Computed values

1. amorphous gallium zinc oxide with an atomic Ga:Zn ratio of 1:1, O atom (bonded to 1 Ga and 3 Zn; 3.76 Å from the defect) at interstitial H (charge +1; as a hydroxyl; nearest metals Zn at 2.3 Å, Ga at 2.3 Å, Zn at 2.4 Å, Ga at 2.6 Å and Ga at 2.6 Å): HSE06 on r²SCAN geometries (remark: such values missed their lab check; a learned potential made the glass) quadrupole coupling C_Q of ¹⁷O 2.07 MHz